First-principles data

SiMe3(NMe2) adsorbed on GaAs(100)-(2×2), ending in As dimers with one H each, coverage 0.78 × 10¹⁴ cm⁻², molecular state by r2SCAN+rVV10 (remark: at best metastable, as a reacted form is lower in r2SCAN+rVV10) → surface deformation energy 0.03 eV, E(adsorbate in adsorbed geometry) − E(relaxed free adsorbate) 0.01 eV, E_int between the deformed adsorbate and surface -0.68 eV, non-local van der Waals contribution to the adsorption energy -0.41 eV
gaseous InMe(AsH3), name: (arsine)(methyl)indium by G0W0@ωB97X-D3(BJ)//ωB97X-D3(BJ) (remark: not checked against measurements) → vertical ionization energy from occupied level 8 (counted from the HOMO, degenerate levels as one) 21.1 eV, vertical ionization energy from occupied level 9 (counted from the HOMO, degenerate levels as one) 23.6 eV
aminated monoclinic HfO2(001), with 3.8 bridging NH2 and 3.8 bridging OH per nm², surface Hf atom (bonded to 5 O and N, and to N of the adsorbate; 1.2 Å below the adsorbate-free surface's top heavy atom) beside intact adsorbed NH3, coverage 0.95 per nm² by r2SCAN on r2SCAN+rVV10 geometries (remark: the surface is metastable, as it has a lower form) → ground-state QTAIM charge of Hf 2.60 e, Bader charge on Hf in the core-hole state, including the charge of the hole 2.73 e
RhCl(CO)2(ads) → RhCl(CO)(ads) + CO(ads) on RhAl(110) (Al/Rh termination, Al precoverage 15.8 nm⁻²), cell cross-section 1.01 nm^2 by harmonic transition-state theory on RPBE//rev-vdW-DF2 (remark: the barrier may be far too high, as the path may not begin at the reactant's lowest pose; the saddle has no imaginary mode on a rigid slab; the surface itself rearranges; may be too fast, as any rise to the separated fragments isn't counted) → log10 of the reactive uptake coefficient per gas-surface collision at T = 300 °C 0.0